Simulation summary

Crystal, Symmetry, Method, Result
Mg2SbN, P2/m, DFT (r2SCAN), plasma frequency along b 7.41 eV; plasma frequency along c 2.86 eV
Zr₆Hf₄CsAs₈Te₄, P2/m, DFT (r2SCAN), plasma frequency along b 3.70 eV
Na₇CN₂, C2/m, DFT (r2SCAN), plasma frequency along b 4.70 eV
AcTe₃, Cmcm, r2SCAN+rVV10, plasma frequency along b 0.46 eV; plasma frequency along c 7.03 eV; highest plasma frequency of any direction 7.03 eV
YTe₃, Cmcm, r2SCAN+rVV10, plasma frequency along b 0.57 eV; plasma frequency along c 7.50 eV; highest plasma frequency of any direction 7.50 eV